crystal; symmetry; case; method; theoretical density [g/cc]; average nearest-neighbor distance [Å]; shortest B–neighbor distance in the first coordination shell [Å]; distance from boron to the furthest atom in its first coordination sphere [Å]; strain averaged over the two transverse directions [%]
B4Nb3Ta; Pm-3m; under uniaxial strain of -0.8% in the [110] direction; r²SCAN; 8.600; 2.296; 2.296; 2.303; 0.211